Calculated properties

[SevenNet-0 (machine-learned potential)] AuAg2Br3 (Cmcm) (remark: doubtful: it relaxed to a cell whose proportions differ from the given one's by over 8%): atomic volume = 26.3 Å³ per atom
[PBEsol] Pb3Hg2Te5 (C2/m), (100) biaxial strain, ε = -1.2%: atomic volume = 30.4 Å³ per atom
[PET-OMat-S (machine-learned potential)] ordered Ga0.5Al0.5As0.5Sb0.5 (R3m), -2% uniaxial strain parallel to [0001]: frequency of the lowest Γ-point optical mode (negative values denote imaginary frequencies) = 54.35 cm^-1
[PBE] YSc2In2N5 (Cm), (001) biaxial strain, ε = -2%: calculated bandgap energy = 1.13 eV
[PBEsol] Sc2NAs (P3m1): hole conductivity effective mass (directional harmonic mean) = 2.758 m0
[BLYP] ordered W0.5Mo0.5O3 (P4/mmm) (remark: doubtful: it includes the strain energy of another functional's geometry): enthalpy of formation = -2.16 eV per atom
[PET-OMAD-S (machine-learned potential)] WTaAl6 (C2/m): atomic volume = 15.2 Å³ per atom
[PBEsol] Y2CoAgBi2 (R3m), (0001) biaxial strain, ε = +1%: energy relative to the unstrained structure = 1.963 meV per atom, avg. in-plane stress (+ = tension) = 1.394 GPa